TiTaN<sub>2</sub> (space group I4<sub>1</sub>/amd), F<sub>i</sub>, in equilibrium with F<sub>2</sub> at 1 bar, compound phases excluded by r²SCAN+rVV10 on rescaled r²SCAN geometries (remark: not checked against measurements; the real crystal is probably full of vacancies, unlike this ideal one) => base-10 logarithm of the solid solubility of fluorine at 100 °C in atoms per matrix atom -20.1, base-10 logarithm of the solid solubility of fluorine at 400 °C in atoms per matrix atom -13.0, base-10 logarithm of the solid solubility of fluorine at 800 °C in atoms per matrix atom -9.6
Ti2CN (space group I41/amd), interstitial F, F takes a site of N and pushes that atom out, under 1 bar of F2, if no compound forms by r²SCAN+rVV10 on rescaled r²SCAN geometries (remark: not checked against measurements; the lowest interstitial has a host atom off its site, which may take a high barrier to reach; in the undisturbed crystal it would dissolve less, bind to vacancies much more strongly and perhaps move faster) => base-10 logarithm of the solid solubility of fluorine at 100 °C in atoms per matrix atom -18.8, base-10 logarithm of the solid solubility of fluorine at 400 °C in atoms per matrix atom -12.2, base-10 logarithm of the solid solubility of fluorine at 800 °C in atoms per matrix atom -9.0
Ta5N6 (space group P63/mcm), interstitial F, under 1 bar each of HF and H2, if no compound forms by r2SCAN (remark: not checked against measurements; the real crystal is probably full of vacancies, unlike this ideal one) => base-10 logarithm of the solid solubility of fluorine at 100 °C in atoms per matrix atom -38.1, base-10 logarithm of the solid solubility of fluorine at 400 °C in atoms per matrix atom -23.4, base-10 logarithm of the solid solubility of fluorine at 800 °C in atoms per matrix atom -16.5
W<sub>2</sub>C (space group P-31m), F<sub>i</sub>, HF/H<sub>2</sub> atmosphere at 1 bar per gas, in the absence of compound formation by r²SCAN+rVV10 on rescaled r²SCAN geometries (remark: not checked against measurements) => base-10 logarithm of the solid solubility of fluorine at 100 °C in atoms per matrix atom -39.7, base-10 logarithm of the solid solubility of fluorine at 400 °C in atoms per matrix atom -24.1, base-10 logarithm of the solid solubility of fluorine at 800 °C in atoms per matrix atom -16.7